Computed values

Task: estimate the AM05 result for Ag2AsF5O in Imm2, no. 44.
Answer: calculated direct gap Eg,dir 1.200 eV

Task: estimate the PET-OMAD-S (machine-learned potential) result for HgMg2O3 in I4/mmm, no. 139.
Answer: lowest zone-center optical phonon frequency (negative if imaginary) -42.72 1/cm

Task: estimate the r2SCAN result for L10 IrNb ((110) biaxial strain, ε = -0.8%).
Answer: density of states N(E) averaged over approximately EF ± 0.2 eV 0.757 states/eV per atom, mean carrier speed at the Fermi energy 6.458 10⁵ m/s, energy difference ΔE with respect to the unstrained lattice 2.069 meV per atom and average in-plane stress (σxx + σyy)/2 (tensile > 0) -2.363 GPa

Task: estimate the PBEsol result for sodium zinc arsenate in I-4, no. 82 (remark: doubtful).
Answer: harmonic mean of the directional hole effective masses 3.071 m_0

Task: estimate the PBEsol result for CsFeGeKTe4 in I222, no. 23.
Answer: bulk modulus B 19 GPa

Task: estimate the HSEsol result for HgZn3Se2Te2 in R3m.
Answer: calculated band gap 0.44 eV

Q: What does LDA+U give for YMgZnAl in F-43m (at 1.5 GPa)?
A: The volume per atom is 18.8 Å^3/atom.

Task: estimate the r2SCAN result for ZrAlC2 in P4/mmm.
Answer: basal-plane ρe-ph at 300 K 47.21 μΩ·cm, phonon resistivity ρph parallel to c at T = 300 K 16.35 μΩ·cm, λ 0.995 and conduction-electron mean free path at 300 K 3.573 nm

Task: estimate the r2SCAN result for GeInSb in P213, no. 198.
Answer: density ρ 6.308 g/cm^3, mean nearest-neighbour (NN) spacing 2.707 Å, cell parameter a 6.880 Å and ⟨dNN⟩ (In site, 6-fold coordination) 2.893 Å

Q: What does SCAN+rVV10 give for NbOSc3 in Pm-3m, no. 221?
A: The formation energy per atom is -1.22 eV per atom.

Task: estimate the PBEsol result for Ca2HFCl2 in P-4m2.
Answer: me* 0.59 m_0

Task: estimate the PBEsol result for Zn2TiO4 in Fd-3m.
Answer: formation energy per atom -2.15 eV per atom
When it is measured, the formation enthalpy is -1652.1 kJ/mol (spinel, 298.15 K).